When the formation of HCO* and H* from HCHO* on the Ru(0001) slab with EtCp preadsorbed at a surface density of 1.9 nm⁻² (periodic surface cell of 1.59 square nanometres) is calculated with rev-vdW-DF2 (remark: this method missed its lab check on clean surfaces' barriers; the clean surface's cell may differ in width), the ΔE_a,app (covered − clean), with gas-phase reference states is -0.02 eV.